DFT results

## reaction Rh(Me-amd)(CO)2* + O* → Rh(Me-amd)(CO)* + CO2* on Rh(111), Me-amd: N,N'-dimethylacetamidinate
RPBE//rev-vdW-DF2 results
remark: the saddle is only one stage's, and another may be higher; DFT didn't follow the whole path
activation barrier from the separately adsorbed reactants: 1.45 eV

## reaction cymene* + O* → cyclo[C(CH(CH2)(CH3))CHCHC(CH3)CHCH]* + OH* on Ru(10-15), cymene: p-cymene
r2SCAN+rVV10//rev-vdW-DF2 results
remark: the same calculation in rev-vdW-DF2 missed its lab check
activation barrier from the separately adsorbed reactants: 1.57 eV

## Al(CH3)2_ads + MoF5_ads → Al(CH3)2F_ads + MoF4_ads over Mo(110)
rev-vdW-DF2 results
remark: this method missed its lab check; only an estimate, as no saddle converged; the top lies below the separated reactants or products
activation barrier from the separately adsorbed reactants: -0.01 eV

## reaction Ir(chd)* + O* → Ir* + cyclo[CH(O)CHCH2CH2CHCH]* on Ir(211), chd: 1,3-cyclohexadiene
rev-vdW-DF2 results
remark: this method missed its lab check; the barrier may be far too high, as the path may not begin at the reactant's lowest pose
activation barrier from the separately adsorbed reactants: 3.64 eV

## the reaction N(CH3)2* + O* → CH3NCH2* + OH* on W(110)
r2SCAN+rVV10//rev-vdW-DF2 results
remark: the same calculation in rev-vdW-DF2 missed its lab check
activation barrier from the separately adsorbed reactants: 1.38 eV

## the reaction Ti(Cp)* + H* → Ti* + CpH* on Al-terminated γ-TiAl(110)
RPBE//rev-vdW-DF2 results
remark: only an estimate, as no saddle converged
activation barrier from the separately adsorbed reactants: 2.74 eV